{"compound": "InSeCl", "space_group": "#160", "method": "r2SCAN+rVV10", "mass per unit volume [g/cm^3]": 4.77, "energy above the convex hull of competing phases [meV atom⁻¹]": 47, "atomisation energy per atom [eV per atom]": 3.22, "experiment": "InSeCl (CdCl2 type, R-3m): density = 4.52 g/cm³ (experimental density, not X-ray)"}